First-principles data

ZrIr2SiGe in I4mm | DFT-PBEsol | density of electronic states g(E) within roughly 0.4 eV on either side of the Fermi level: 0.359 states/eV per atom
Ag2 Al9 Cu4 in C2/m, No. 12 | SCAN+rVV10 | density of electronic states g(E) within roughly 0.4 eV on either side of the Fermi level: 0.307 states/eV per atom